Computed values

Q: What does HSE06 hybrid DFT give for Br6CdCsGa [P312, #149]?
A: The theoretical Eg is 3.7 eV.

Q: What does HSE06 hybrid DFT give for TlCdRhCl6 [P312] (-1% biaxial strain in the (10-10) plane)?
A: The theoretical Eg is 3.2 eV.

Task: estimate the HSE06 hybrid DFT result for O5Ta2 [Pmmn, #59] (pressurized to 10 GPa).
Answer: theoretical Eg 3.7 eV
Experimentally, O5Ta2 (phase not stated) has a band gap of 4.0 eV (n-type).

Task: estimate the HSEsol result for CsI2 [C2/m, #12].
Answer: theoretical Eg 2.5 eV